Task: estimate the transition-state theory on ωB97M-V//r²SCAN+rVV10 result for the reaction OctPO3H2 → C8H18O3P* + H* (by O-H scission, opening one of the surface's Si-O bonds; OctPO3H2 = octylphosphonic acid) on methylated amorphous SiO2 (a model of SiOCH), with 2.8 Si-CH3 and 1.4 OH per nm² (2.90 nm² cell, gas at 10 Pa) (remark: r2SCAN+rVV10 missed its lab check on sticking probabilities; one patch of a glass that a learned potential made; the slab may have a lower form; with estimated vibrations).
Answer: log10 of the rate constant from the adsorbed state in s⁻¹ at 250 °C -2.0

Task: estimate the transition-state theory on rev-vdW-DF2//r²SCAN+rVV10 result for the reaction Ru(tmm)(CO)3 → Ru(tmm)(CO)2* + CO (Ru(tmm)(CO)3 = tricarbonyl(trimethylenemethane)ruthenium) at a full inhibitor layer of acetylacetone (enol) (bound by Hacac + NH2* → C5H7O2* + NH3; 3.4 per nm²) on amorphous Si3N4 surface with 4.3 NH2 nm⁻² and 4.3 NH nm⁻² (1.16 nm² slab cell, gas phase at 10 Pa) (remark: not checked against measurements; from a constrained structure, not a true saddle; its edge-sharing tetrahedra may be unusually reactive; one patch of a glass that a learned potential made; the slab has a lower form; with estimated vibrations).
Answer: log10 of the rate constant from the adsorbed state in s⁻¹ at 250 °C -48.4